Calculated properties

At the DFT (r2SCAN) level, MgScB4 in Pmma (2 + 2 superlattice) shows a density of states within about 0.4 eV of the Fermi level of 0.164 states/eV per atom. According to DFT-LDA, InAlBi₂ in Pmmn has an energy of formation of 0.1 eV/atom. At the r²SCAN+rVV10 level, NiCu₃Al₄ in P4/mmm shows a computed band gap of 0.0 eV. At the DFT (PBEsol) level, CdZn₃O₄ in R3̄m shows an energy of formation of -1.3 eV/atom. At the PBEsol+SOC level, CrIn₄ in Im3̄m shows a density of states within about 0.2 eV of the Fermi level of 0.195 states/eV per atom. According to DFT (r2SCAN), NbVFe in Imma ((010) biaxial strain, ε = +1.2%) has a volume of 14 Å³/atom. According to SCAN+rVV10, LaTi₂InC in P4/mmm (in the LaTi₂AlC lattice) (remark: doubtful: the cells may be in different spin or electronic states, so their differences needn't come from the stated change) has a density of states within about 0.2 eV of the Fermi level of 0.673 states/eV per atom. At the hybrid DFT (HSE06) level, V2Ru in P-3m1 (remark: without LO-TO splitting) shows a top optical phonon of 305 cm-1. According to DFT (r2SCAN), RbKNaP in P6₃mc has a volume of 32 Å³/atom. At the PET-OMAD-S (machine-learned potential) level, Pt₅Au in P4/mmm (remark: without LO-TO splitting) shows a top optical phonon of 191 cm-1. According to DFT (PBEsol), RbKAu₄P₂ in I4̄ has a volume of 31 Å³/atom. According to r²SCAN+D3(BJ), Zr3SSe5 in P3m1 (-1% biaxial strain in the (0001) plane) has an energy relative to the unstrained cell of 2.296 meV/atom and a mean in-plane stress, positive in tension of -1.495 GPa.